Task: estimate the r2SCAN+rVV10 result for a random alloy of AgIn0.75Ga0.25Se2 [I-42d].
Answer: average first-neighbour In–Se interatomic distance 2.60 Å and average first-neighbour Ga–Se interatomic distance 2.42 Å

Q: What does r2SCAN+U give for a random alloy of Fe0.75Al0.25BO3 [R-3c]?
A: The average first-neighbour Fe–O interatomic distance is 2.03 Å and the average first-neighbour Al–O interatomic distance is 1.94 Å.

Q: What does DFT (r2SCAN) give for a random alloy of Sr0.917Ca0.083Ta2O6 [Pnma]?
A: The average first-neighbour Sr–O interatomic distance is 2.60 Å and the average first-neighbour Ca–O interatomic distance is 2.54 Å.

Q: What does DFT (r2SCAN) give for a random substitutional alloy of Rh0.254Pd0.746 [Fm-3m]?
A: The mean separation between nearest-neighbor palladium atoms is 2.76 Å, the average first-neighbour Pd–Rh interatomic distance is 2.75 Å and the mean separation between nearest-neighbor rhodium atoms is 2.71 Å.

Q: What does r2SCAN+rVV10 give for a random substitutional alloy of Ca0.75Sr2.25SiO [Pnma]?
A: The average first-neighbour Sr–O interatomic distance is 2.53 Å and the average first-neighbour Ca–O interatomic distance is 2.40 Å.

Task: estimate the DFT (r2SCAN) result for a random substitutional alloy of Ga0.5Al0.5N [P63mc].
Answer: average first-neighbour Al–N interatomic distance 1.89 Å and average first-neighbour Ga–N interatomic distance 1.95 Å

Task: estimate the DFT (r2SCAN) result for a random substitutional alloy of Ce0.025Ti0.975O2 [Pbca].
Answer: average first-neighbour Ti–O interatomic distance 1.96 Å and average first-neighbour Ce–O interatomic distance 2.20 Å

Task: estimate the r2SCAN+U result for a random substitutional alloy of Ca2Ni0.5Co0.5WO6 [P21/c].
Answer: average first-neighbour Ni–O interatomic distance 2.08 Å and average first-neighbour Co–O interatomic distance 2.09 Å